First-principles data

melt-quenched amorphous InGaZnO4 (quench rate 3 K/ps), O atom (bonded to 1 Ga and 3 Zn; 3.89 Å from the defect) at an O vacancy (charge +2; the missing O was bonded to 2 In and 1 Zn; nearest metals In at 2.2 Å, Zn at 2.5 Å, Ga at 2.9 Å, In at 3.4 Å and Zn at 3.5 Å) / r²SCAN (remark: such values missed their lab check; a learned potential made the glass) / ¹⁷O quadrupole coupling C_Q (eQV_zz/h) -3.40 MHz / quadrupole asymmetry parameter η 0.84
amorphous In-Ga-Zn-O (In:Ga:Zn = 1:3:2), O atom (bonded to 1 In, 2 Ga and 1 Zn at 1.94 to 2.28 Å), non-defective cell, melt-quench realization 4 / HSE06 on r2SCAN geometries (remark: such values missed their lab check; a learned potential made the glass) / ¹⁷O quadrupole coupling C_Q (eQV_zz/h) -2.26 MHz
amorphous In-Ga-Zn-O (In:Ga:Zn = 1:1:4), O atom (bonded to 1 In and 2 Zn; 3.35 Å from the defect) at an O vacancy (charge +2; the missing O was bonded to 1 In, 1 Ga and 1 Zn; nearest metals In at 2.3 Å, Zn at 2.5 Å, Ga at 2.7 Å, In at 3.4 Å and In at 3.5 Å) / HSE06 on r2SCAN geometries (remark: such values missed their lab check; a learned potential made the glass; the sign means little, as η is near 1) / ¹⁷O quadrupole coupling C_Q (eQV_zz/h) 3.96 MHz
amorphous In-Ga-Zn oxide (In:Ga:Zn = 3:2:1), O atom (bonded to 2 In and 1 Ga; 3.46 Å from the defect) at an O vacancy holding two H (charge 0; as two H on metals; the missing O was bonded to 2 In, 1 Ga and 1 Zn; nearest metals Zn at 1.9 Å, Ga at 2.1 Å, In at 2.5 Å, In at 3.1 Å and In at 3.6 Å) / r²SCAN (remark: such values missed their lab check; a learned potential made the glass) / ¹⁷O quadrupole coupling C_Q (eQV_zz/h) 5.75 MHz / quadrupole asymmetry parameter η 0.23
amorphous In-Ga-Zn-O (In:Ga:Zn = 2:1:1), O atom (bonded to 1 In, 2 Ga and 1 Zn; 2.78 Å from the defect) at an O vacancy (charge 0; the missing O was bonded to 2 Ga and 1 Zn; nearest metals Zn at 1.5 Å, Ga at 1.6 Å, Ga at 2.3 Å, Ga at 2.5 Å and Ga at 3.4 Å) / r²SCAN (remark: such values missed their lab check; a learned potential made the glass) / ¹⁷O quadrupole coupling C_Q (eQV_zz/h) -3.25 MHz / quadrupole asymmetry parameter η 0.79